{"formula": "amorphous indium-zinc oxide (1:5 In:Zn)", "case": "In atom (bonded to 5 O; 2.90 Å from the defect) at an O vacancy (charge +2; the missing O was bonded to 2 In and 2 Zn; nearest metals Zn at 2.0 Å, In at 2.4 Å, Zn at 2.6 Å, In at 2.9 Å and Zn at 3.3 Å)", "xc": "r2SCAN", "remark": "such values missed their lab check, which had only other elements; a learned potential made the glass", "quadrupole coupling C_Q of ¹¹⁵In [MHz]": 209, "field-gradient asymmetry η": 0.47}
{"formula": "amorphous mixed oxide of indium, gallium and zinc in the atomic proportions 3:2:1", "case": "In atom (bonded to 5 O at 2.08 to 2.25 Å), melt-quench model no. 7, without defects", "xc": "HSE06 on r²SCAN geometries", "remark": "such values missed their lab check, which had only other elements; a learned potential made the glass", "quadrupole coupling C_Q of ¹¹⁵In [MHz]": 224}
{"formula": "amorphous mixed oxide of indium, gallium and zinc in the atomic proportions 3:1:1", "case": "In atom (bonded to 5 O at 2.10 to 2.26 Å), melt-quench model no. 7, without defects", "xc": "HSE06 on r²SCAN geometries", "remark": "such values missed their lab check, which had only other elements; a learned potential made the glass", "quadrupole coupling C_Q of ¹¹⁵In [MHz]": -267}
{"formula": "non-crystalline In2O3", "case": "In atom (bonded to 6 O; 2.65 Å from the defect) at an O vacancy (charge +2; the missing O was bonded to 4 In; nearest metals In at 2.2 Å, In at 2.6 Å, In at 2.7 Å, In at 2.8 Å and In at 3.6 Å)", "xc": "LAK on r²SCAN geometries", "remark": "such values missed their lab check, which had only other elements; a learned potential made the glass; includes a lasting rearrangement of the glass", "quadrupole coupling C_Q of ¹¹⁵In [MHz]": 176}